{"compound": "m-HfO₂", "system": "Ba(Hf)–W(Hf) center, charge -1, spin 1/2, about C1 symmetry, nucleus: Hf with 7 O at 2.06 to 2.23 Å, 3.85 Å from the atom with the most spin", "method": "HSE06", "Voronoi spin population of the atom [electrons]": 0.008, "net p-electron spin within the atom's projector augmented-wave sphere [electrons]": 0.001, "atomic d spin population ρd (PAW sphere) [electrons]": 0.008}
{"compound": "4H-SiC", "space_group": "P6₃mc", "system": "C(Si)–S(C) center, 4H polytype, charge +1, spin 1/2, on the hexagonal site of C and the quasi-cubic site of Si, about Cs symmetry, nucleus: Si with 4 C at 1.87 to 1.95 Å, 3.06 Å from the atom with the most spin, mean of 2 alike", "method": "DD-PBE0 on HSE06 geometries", "Voronoi spin population of the atom [electrons]": 0.016}
{"compound": "HfZrO₄ (hafnium zirconium oxide)", "space_group": "Pc", "system": "F(O)–Ta(Hf) center, polar orthorhombic phase, Hf and Zr in alternate (001) planes, charge -1, spin 1/2, on the O site with 2 Hf and 2 Zr at a mean 2.19 Å, about C1 symmetry, nucleus: Hf with 7 O at 2.09 to 2.29 Å, 3.32 Å from the atom with the most spin", "method": "DD-PBE0 on HSE06 geometries", "remark": "this charge is never the stable one", "Voronoi spin population of the atom [electrons]": 0.039}
{"compound": "diamond cubic Si", "system": "Se(Si)–Se(Si) center, charge +1, spin 1/2, about D3d symmetry, nucleus: Si with 3 Si at 2.32 to 2.35 Å and 1 Se at 2.40 Å, with the most spin, mean of 6 alike", "method": "HSE06", "remark": "probably depends on the cell's size; sensitive to the k-mesh", "Voronoi spin population of the atom [electrons]": 0.054, "s-orbital spin population in the atom's PAW sphere [electrons]": 0.002, "net p-electron spin within the atom's projector augmented-wave sphere [electrons]": 0.017, "atomic d spin population ρd (PAW sphere) [electrons]": 0.001}